When an O atom (bonded to 1 Ga and 3 Zn; 3.07 Å from the defect) at an O vacancy (charge 0; the missing O was bonded to 2 Ga and 2 Zn; nearest metals Ga at 1.6 Å, Ga at 1.7 Å, Zn at 2.6 Å, Zn at 2.8 Å and Zn at 3.3 Å) in amorphous oxide of Ga and Zn in the atomic ratio 1:2 is calculated with LAK on r²SCAN geometries (remark: such values missed their lab check; a learned potential made the glass; includes a lasting rearrangement of the glass), the ¹⁷O quadrupolar coupling constant C_Q is 2.49 MHz.
We ran r²SCAN+rVV10 on Zn-W codoped zincblende AlN with 25% and 8.33% of the cations replaced, respectively (0 GPa, Al32Zn12W4N48 quasirandom supercell, single configuration) and found that its V/N_cation is 22.07 Å³.
When the aqueous Ge–O bond-breaking reaction between H2O and Ge(OH)3-OSiH3 (a molecular model of the oxide of SiGe) (microsolvated by 3 additional waters, in pure water, associative channel) is calculated with DLPNO-CCSD(T)/CBS//B3LYP-D4 plus ωB97M-V/SMD solvation (remark: this method missed its lab check), the ΔG_RC relative to isolated reactants (T = 25 °C) is 16.9 kJ mol⁻¹, the activation free energy from the separated reactants to the first transition state (Ge–O bond formation) at 25 °C is 33.1 kJ mol⁻¹, the G(first intermediate, adduct) − G(separated reactants) at 25 °C is 40.2 kJ mol⁻¹, the ΔG(IM2) relative to isolated reactants (adduct, T = 25 °C) is 72.1 kJ mol⁻¹, the relative free energy ΔG of the adduct INT3 at 25 °C with the separated reactants as reference is 58.0 kJ mol⁻¹ and the G(product complex) − G(separated reactants) at 25 °C is 26.6 kJ mol⁻¹.
We ran transition-state theory on rev-vdW-DF2//r²SCAN+rVV10 on the reaction [C6H4N3]* + Ru(EtCp)2 → EtCp* + [C6H4N3]Ru(EtCp) (Ru(EtCp)2 = bis(ethylcyclopentadienyl)ruthenium) at a full inhibitor layer of benzotriazole (bound by benzotriazole + NH2* → C6H4N3* + NH3; 3.4 per nm²), less one molecule per cell, on amorphous Si3N4 with 4.3 NH2 and 4.3 NH per 100 Å² of surface (supercell area 1.16 nm², p_gas = 10 Pa) (remark: not checked against measurements; from a constrained structure, not a true saddle; its edge-sharing tetrahedra may be unusually reactive; one patch of a glass that a learned potential made; the final products' energy is unknown; the slab has a lower form; with estimated vibrations) and found that its log10(r_net / s⁻¹) per site at 150 °C, competing reactions neglected is -54.1, its log10(r_net / s⁻¹) per site at 250 °C, competing reactions neglected is -44.0 and its log10(r_net / s⁻¹) per site at 350 °C, competing reactions neglected is -37.2.
We ran DD-PBE0 on HSE06 geometries on the (H_i + B_Si) complex in α-quartz silicon dioxide in P3_221 (charge +1, spin 1/2, about C1 symmetry, nucleus: Si with 4 O at 1.59 to 1.71 Å, 1.71 Å from the atom with the most spin) (remark: HSE06, which gave the structure, may spread the hole too far; the isotropic part lacks core polarization) and found that its isotropic HFCC of ²⁹Si is 23.1 MHz and its axial component b of the ²⁹Si hyperfine tensor (A∥ = a + 2b) is -0.50 MHz.
We ran rev-vdW-DF2 on the reaction Ru(CO)* → Ru* + CO* on Ru/Si-terminated CsCl-type RuSi(110) (remark: this method puts whole depositions too far uphill) and found that its reaction energy for separately adsorbed reactants and products is 0.25 eV.
When B2 Ir5 Mg2 Zn1 in P4/mbm (DFT-r2SCAN optimised crystal structure) is calculated with HSE06, the Sharvin conductance per unit area through the (001) plane is 0.831 ×10¹⁵ S/m², the Sharvin conductance per unit area through the (100) plane is 0.412 ×10¹⁵ S/m², the Sharvin conductance per unit area through the (110) plane is 0.386 ×10¹⁵ S/m², the Sharvin conductance per unit area through the (101) plane is 0.807 ×10¹⁵ S/m² and the Sharvin conductance per unit area through the (111) plane is 0.786 ×10¹⁵ S/m².
We ran RPBE//rev-vdW-DF2 on SiH3Br adsorbed on Si-terminated tetragonal MoSi2(112) (remark: the same calculation in rev-vdW-DF2 missed its lab check) and found that its chemisorption or physisorption energy (negative if bound) is 0.13 eV and its formation energy taking SiH4(g), HBr(g) and H2(g) as reference states is -0.55 eV.
We ran r²SCAN+rVV10 on Si-substitutional Mo in freestanding ML MoSi2N4 and found that its equilibrium charge state at midgap is 0.00 e.
When the (Vac_O + F_O) complex in rutile stannic oxide in P4_2/mnm (lowest-energy structure on the migration pathway) is calculated with r²SCAN (remark: the pair may not be bound; a rival form or path lies close; not checked against measurements), the relaxation volume in charge state +3 with the Fermi level at the valence band maximum is 2.1 Å³ and the defect relaxation volume in charge state +3 at E_F = E_CBM is 27.8 Å³.
We ran ωB97M-V//ωB97X-D3(BJ) on dissociative electron attachment to gas-phase SiF2Br2 yielding SiF2Br⁻ + Br (remark: not checked against measurements) and found that its thermochemical threshold E_th(0 K) is 1.20 eV.
When gaseous Fe(CO)3(NH3) (name: amminetricarbonyliron) is calculated with ωB97X-D3(BJ), the Fe–C distance (center to ligand) is 1.835 Å, the Fe-N internuclear distance is 2.101 Å, the angle C-Fe-C is 98 deg and the θ_C-Fe-N is 120 deg.
We ran HSE06 (partly with r²SCAN force constants) + T-matrix and Boltzmann transport on Sn on Zn's site in zinc-blende ZnSe in F-43m (charge +2, no free-carrier scattering, 1e20 defects/cm³) (remark: the same calculation in r2SCAN missed its lab check on dopants that give free carriers; the defect's scattering is probably a little low; the change in the bonds probably reaches beyond the atoms calculated) and found that its drop in κ_lat at T = 300 K is 22 % and its added lattice thermal resistivity Δ(1/κ_L) at 300 K is 16 m K/kW.
When the aqueous cleavage of the Si-O bond of Si(OH)3-OGa(OH)2(H2O) (a cluster model of a silicate of Ga) by HF (3 further explicit waters, etchant at 1 mol/L, associative path) is calculated with LC-ωPBE-D3(BJ)/SMD//B3LYP-D4 (remark: this method missed its lab check; includes the metal's uptake of water; the metal may hold too few waters; forms with a further bridge, which can be much lower, were left out), the G(product complex) − G(separated reactants) at 25 °C is -7.6 kJ mol⁻¹.
We ran HSE06 on the (Mg_In + F_O) complex in c-indium sesquioxide (most stable configuration of each charge state) (remark: not checked against measurements) and found that its V_rel (q = 0) is -3.2 Å³, its lowest (most negative or least positive) strain derivative of the formation energy among defect orientations, (001) biaxial tension, q = 0 is 30 meV/%, its upper bound over defect orientations of the formation energy change per unit tensile biaxial strain in the (001) plane, defect charge 0 is 39 meV/%, its strain derivative of the defect formation energy for uniaxial stress along [110] (tensile strain positive), charge state 0, minimum over defect orientations is 4 meV/% and its maximum ∂E_form/∂ε over orientations, uniaxial tension along [110] with lateral relaxation, charge state 0 is 22 meV/%.
When an isolated pair of neutral Nb and Mo atoms (lowest electronic state found, relative to the separate atoms) is calculated with scalar-relativistic CCSD(T) (remark: not checked against measurements), the E_int at R = 1 Å is 179.9 eV, the E_int at R = 1.1 Å is 106.0 eV, the E_int at R = 1.2 Å is 61.46 eV, the E_int at R = 1.3 Å is 34.10 eV, the E_int at R = 1.4 Å is 17.25 eV and the E_int at R = 2 Å is -3.832 eV.